At the rev-vdW-DF2//r2SCAN+rVV10 level, TiCl4 adsorbed on a full inhibitor layer of acetylacetone (enol) (bound by Hacac + NH2* → C5H7O2* + NH3; 3.4 per nm²), less one molecule per cell, on amorphous Si3N4 film surface with NH2 and NH site densities of 4.3 and 4.3 nm⁻², respectively (1.16 nm² of surface per supercell) (remark: not checked against measurements; one patch of a glass that a learned potential made; the slab has a lower form) shows a molecular adsorption energy (negative if bound) of -0.94 eV.

At the rev-vdW-DF2//r2SCAN+rVV10 level, tetrakis(dimethylamido)hafnium adsorbed on a full inhibitor layer of HCOOH (bound by HCOOH → CHO2* + ½ H2; 6.7 per nm²) on clean Cu(111) surface (1.48 nm² of surface per supercell) (remark: not checked against measurements) shows a molecular adsorption energy (negative if bound) of -0.82 eV.

According to rev-vdW-DF2//r2SCAN+rVV10, (2,4-dimethylpentadienyl)(ethylcyclopentadienyl)ruthenium adsorbed on a full inhibitor layer of aniline (bound by aniline → C6H6N* + ½ H2; 4.5 per nm²), less one molecule per cell, on bare TiN(100) (1.78 nm² cell) (remark: not checked against measurements; its electronic state is in doubt) has a molecular adsorption energy (negative if bound) of -0.66 eV.

According to ωB97M-V//r2SCAN+rVV10, tetraisopropoxohafnium adsorbed on amorphous Al2O3 with 7.2 OH per nm² (2.22 nm² cell) (remark: not checked against measurements; includes a surface proton's move; one patch of a glass that a learned potential made; the slab has a lower form) has a molecular adsorption energy (negative if bound) of -2.98 eV.

According to optB88-vdW//r2SCAN+rVV10, bis(cyclopentadienyl)dihydridomolybdenum adsorbed on a full inhibitor layer of acetic acid (bound by AcOH → C2H3O* + O* + ½ H2; 3.9 per nm²), less one molecule per cell, on bare Mo(110) (1.54 nm² cell) (remark: not checked against measurements) has a molecular adsorption energy (negative if bound) of -1.24 eV.

At the rev-vdW-DF2//r2SCAN+rVV10 level, tricarbonyl(trimethylenemethane)ruthenium adsorbed on a full inhibitor layer of (dimethylamino)trimethylsilane (bound by SiMe3(NMe2) → SiC5H14N* + ½ H2; 2.0 per nm²) on clean W(110) surface (1.48 nm² of surface per supercell) (remark: not checked against measurements; it binds more strongly between the inhibitors) shows a molecular adsorption energy (negative if bound) of -0.29 eV.

According to optB88-vdW//r2SCAN+rVV10, MoO2Cl2 adsorbed on OH-terminated 4H-SiC(0001) (one OH per surface Si atom) (0.98 nm² of surface per supercell) (remark: not checked against measurements; on the hexagonally stacked one of this polytype's two terraces) has a molecular adsorption energy (negative if bound) of -0.48 eV.

According to rev-vdW-DF2//r2SCAN+rVV10, tetrakis(ethylmethylamido)hafnium adsorbed on a full inhibitor layer of butylphosphonic acid (bound by BuPO3H2 + OH* → PC4H10O3* + H2O; 3.4 per nm²), less one molecule per cell, on amorphous SiO2 with 4.1 OH per nm² (1.45 nm² cell) (remark: not checked against measurements; one patch of a glass that a learned potential made; the slab has a lower form) has a molecular adsorption energy (negative if bound) of -1.39 eV.

According to r2SCAN+rVV10, Mo(CO)6 adsorbed on amorphous HfO2 with 6.7 OH per nm² (1.19 nm² cell) (remark: not checked against measurements; one patch of a glass that a learned potential made) has a molecular adsorption energy (negative if bound) of -0.75 eV.

At the r2SCAN+rVV10 level, bis(cyclopentadienyl)ruthenium adsorbed on a full inhibitor layer of acetylacetone (enol) (bound by Hacac → C5H7O2* + ½ H2; 2.5 per nm²) on bare Ru(0001) (1.57 nm² cell) (remark: not checked against measurements) shows a molecular adsorption energy (negative if bound) of -0.82 eV.

According to optB88-vdW//r2SCAN+rVV10, MoCl5 adsorbed on a full inhibitor layer of aniline (bound by aniline → C6H6N* + ½ H2; 4.3 per nm²), less one molecule per cell, on clean (110) surface of NiAl (0.92 nm² of surface per supercell) (remark: not checked against measurements; the inhibitors move aside, over an unknown barrier) has a molecular adsorption energy (negative if bound) of -2.26 eV.

At the ωB97M-V//r2SCAN+rVV10 level, BCl3 adsorbed on amorphous Si2N2O with 1.7 NH2, 3.4 OH and 3.4 NH per nm² (1.18 nm² cell) (remark: not checked against measurements; includes a surface proton's move; one patch of a glass that a learned potential made; the slab has a lower form) shows a molecular adsorption energy (negative if bound) of -1.56 eV.

At the HSE06-D3(BJ)//r2SCAN+rVV10 level, tricarbonyl(trimethylenemethane)ruthenium adsorbed on a full inhibitor layer of aniline (bound by aniline + OH* → C6H6N* + H2O; 4.2 per nm²) on Cu2O(100) model of the Cu native oxide, with 5.6 bridging OH sites per nm² (1.43 nm² of surface per supercell) (remark: not checked against measurements) shows a molecular adsorption energy (negative if bound) of -0.54 eV.

At the rev-vdW-DF2//r2SCAN+rVV10 level, MoCl5 adsorbed on a full inhibitor layer of acetic acid (bound by AcOH + OH* → C2H3O2* + H2O; 4.1 per nm²) on amorphous TiO2 film surface with an areal OH density of 4.1/nm² (1.46 nm² of surface per supercell) (remark: not checked against measurements; one patch of a glass that a learned potential made) shows a molecular adsorption energy (negative if bound) of -0.93 eV.

At the r2SCAN+rVV10 level, GeCl4 adsorbed on Si(100)-(2×1) with H-Si-Si-H surface dimers (one H per dimer atom) (1.18 nm² of surface per supercell) (remark: not checked against measurements) shows a molecular adsorption energy (negative if bound) of -0.32 eV.

At the rev-vdW-DF2//r2SCAN+rVV10 level, (ethylcyclopentadienyl)(pyrrolyl)ruthenium adsorbed on a-MoO3 with 4.1 OH/nm² (Mo native oxide model) (1.46 nm² of surface per supercell) (remark: not checked against measurements; one patch of a glass that a learned potential made) shows a molecular adsorption energy (negative if bound) of -1.31 eV.

At the r2SCAN+rVV10 level, dicarbonyl(cyclopentadienyl)(ethyl)ruthenium adsorbed on AlN(0001), with NH2 on three in four of the top Al atoms and NH3 on the rest (1.00 nm² cell) (remark: not checked against measurements; the polar slab has an unscreened field) shows a molecular adsorption energy (negative if bound) of -0.66 eV.